Computed values

VAgCs₂S₄ [Fddd, orthorhombic] was studied in r2SCAN+rVV10, where its first moment of the normalized cesium partial phonon density of states equals 56 1/cm, its first moment of the normalized silver partial phonon density of states equals 86 1/cm, its first moment of the normalized vanadium partial phonon density of states equals 311 1/cm and its first moment of the normalized sulfur partial phonon density of states equals 228 1/cm.
Within r2SCAN and r2SCAN+rVV10, ZnB₂F₈ [C2/c, monoclinic] is found to have a highest LO frequency of the IR-active modes of 1334 1/cm.
Within r2SCAN + spin-orbit coupling, electrons in hexagonal ErH₃ (remark: The undoped crystal's own electrons and holes change the coefficient by 10 μV/K or more up to 10¹⁹ per cm³ at 300 K, up to 10²⁰ at 600 K and up to 10²⁰ at 900 K, and the second set's often at heavier doping and lower temperature too. Those values, of which some even have their sign reversed, hang on the gap, and on giving electrons and holes the same relaxation time. r2SCAN can close a real gap. In the DFT code and without spin-orbit coupling, HSE06 gives these bands a gap of 0.15 eV) is found to have a Seebeck coefficient S at T = 600 K and doping concentration 1e+18 cm⁻³ of 7 uV/K, a Seebeck coefficient S at T = 600 K and doping concentration 1e+19 cm⁻³ of -9 uV/K and a Seebeck coefficient S at T = 600 K and doping concentration 1e+20 cm⁻³ of -84 uV/K.
Within DFT (r2SCAN), ScYCF₂ [P3m1, trigonal] is found to have a first moment of the normalized yttrium partial phonon density of states of 186 1/cm, a first moment of the normalized scandium partial phonon density of states of 225 1/cm, a first moment of the normalized carbon partial phonon density of states of 483 1/cm and a first moment of the normalized fluorine partial phonon density of states of 283 1/cm.
Within r2SCAN+rVV10, GeP2Se6 [R3] (at 600 K) is found to have a median mean free path Λ of thermal energy carriers of 24 nm, a median phonon group velocity (heat-carrying modes) of 2.0 km s⁻¹ and a median lifetime of heat-carrying phonons of 9.3 ps.
Within DFT (r2SCAN), TaAlO₄ [P2₁/c, monoclinic] (for T = 300 K) is found to have a median mean free path Λ of thermal energy carriers of 19 nm, a median phonon group velocity (heat-carrying modes) of 3.4 km s⁻¹ and a median lifetime of heat-carrying phonons of 5.6 ps.
Within DFT (r2SCAN), BaCl₂O₆ [Fdd2, orthorhombic] is found to have a highest lattice vibrational frequency of 1079 1/cm, a maximum ωLO(Γ) of 1079 1/cm, an average phonon wavenumber of 393 1/cm, a Debye temperature θD from the average phonon frequency of 754 K, a largest phonon DOS gap of 281 1/cm and a zero-point vibrational energy (ZPVE) of 73.1 meV atom⁻¹.
Within DFT (r2SCAN), alpha-PbO2-type MgF₂ is found to have a Fröhlich effective mass for holes of 10 m_0 and a me* (Fröhlich model) of 0.53 m_0.
Electrons in BaAsS2 [P21/c] was studied in HSE06 + spin-orbit coupling, where its largest ratio of power factor to scattering time at 300 K equals 8.3 ×10¹⁰ W/(m K² s), its largest ratio of power factor to scattering time at 600 K equals 18 ×10¹⁰ W/(m K² s) and its largest ratio of power factor to scattering time at 900 K equals 27 ×10¹⁰ W/(m K² s).
Within DFT (r2SCAN), Nd₂O₂CN₂ [P3̄m1, trigonal] is found to have a nearest-neighbour C–N distance of 1.23 Å and a nearest-neighbour Nd–O distance of 2.34 Å.
Within r2SCAN+U and HSE06, IrNiBaO₆ [P312, trigonal] (remark: signs depend on the cell's orientation) is found to have a piezoelectric strain coefficient d14 of -9.5 pC/N and a piezoelectric strain coefficient d22 of -2.4 pC/N.
AlAuCa [Pnma, orthorhombic] was studied in DFT (r2SCAN), where its electrical resistivity along the a axis at 300 K equals 27 μΩ-cm, its ρb(300 K) equals 16 μΩ-cm and its c-axis resistivity at 300 K equals 18 μΩ-cm.
InMnBiO₆ [P3̄1c, trigonal] was studied in r2SCAN+U and HSE06, where its total (electronic + ionic) dielectric constant equals 15.2.
Within r2SCAN + spin-orbit coupling, electrons in Dy₂O₂CN₂ [P3̄m1, trigonal] is found to have a peak thermoelectric power factor per relaxation time at 300 K for a thermopower magnitude of 100 μV/K or more of 3.8 ×10¹⁰ W/(m K² s) and a peak thermoelectric power factor per relaxation time at 600 K for a thermopower magnitude of 100 μV/K or more of 19 ×10¹⁰ W/(m K² s).
Bi5CuS8 [C2] was studied in DFT (r2SCAN), where its average on-site force constant of Bi equals 95 N/m, its average on-site force constant of Cu equals 47 N/m and its average on-site force constant of S equals 86 N/m.
Within HSE06 + spin-orbit coupling, Ag₂SrTe₂ [P3̄m1, trigonal] is found to have a S_undoped(900 K) with DOS scattering of -824 uV/K.